First-principles data

* Pd5Li2Sb (I4/mmm, No. 139): PET-OMat-S (machine-learned potential) elastic constant C44 58.67 GPa, ν (Hill average) 0.349, longitudinal acoustic velocity (polycrystalline average) 3.916 km s⁻¹, isotropic aggregate V_S 1.888 km s⁻¹, Debye temperature (elastic) 256.4 K
* Na2NbVS4 (P-6m2, No. 187): DFT (r2SCAN) (remark: doubtful: the gap is so narrow that the bands may be inverted) hole conductivity effective mass (directional harmonic mean) 0.893 m_0
* tungsten monocarbide (P4/nmm, No. 129): DFT-PBEsol theoretical VBM–CBM gap 0.00 eV; vs experimental value: WC (P-6m2): band gap = 0 eV (a metal, no gap)
* LiIn2BiSe2 (I-4m2, No. 119): PET-MAD-S 1.6 (machine-learned potential) bulk modulus B_0 34 GPa
* Sc6WO12 (R-3, No. 148): DFT (r2SCAN) formation enthalpy -3.59 eV/atom; vs experimental value: formation enthalpy = -6577.2 kJ/mol, or -3.5878 eV/atom
* LaPt12B6 (R-3m, No. 166): DFT (r2SCAN) (remark: without LO-TO splitting) highest phonon wavenumber at q = 0 (without LO–TO splitting) 650 cm-1
* TaCoNi2 (Amm2, No. 38), +3% biaxial strain in the (001) plane: SCAN density of states within about 0.2 eV of the Fermi energy 0.458 states/eV per atom
* Sc2MnCuGe4 (Amm2): DFT (r2SCAN) (remark: doubtful: it includes the strain energy of another functional's geometry) formation enthalpy -0.39 eV/atom
* Na6AsPS8 (Pm, No. 6): vdW-DF-cx (remark: doubtful) effective mass of electrons 1.98 m_0
* FeRuO4 (I41md, No. 109), on the lattice of FeSbO4: DFT (LDA) magnetization M 0.00 μ_B/atom
* T′-lanthanum copper oxide (I4/mmm, No. 139), +1.6% biaxial strain in the (100) plane, other dimensions held: DFT (r2SCAN) density of states within about 0.2 eV of the Fermi energy 0.110 states/eV per atom, E_strain 6.070 meV/atom, average in-plane stress (tensile positive) 4.432 GPa
* Ir2Co5 (R-3m, No. 166), +2.25% biaxial strain in the (0001) plane, other dimensions held: DFT (r2SCAN) theoretical VBM–CBM gap 0.00 eV
* AlB2-type zirconium boride (P6/mmm, No. 191), +1% uniaxial strain along [0001]: DFT (r2SCAN) density of states within about 0.2 eV of the Fermi energy 0.102 states/eV per atom, E_strain 1.237 meV/atom, uniaxial tensile stress (negative in compression) 3.905 GPa
* C8H10BrNO (P-1, No. 2): DD-r2SCANH theoretical direct gap E_g,dir 5.404 eV
* Sn7Si2C3 (P3m1, No. 156), at 4 GPa: DFT-PBEsol volume per atom 19.4 Å^3/atom
* PtCuNi (P3m1, No. 156): EAM (force field) bulk modulus B_0 147 GPa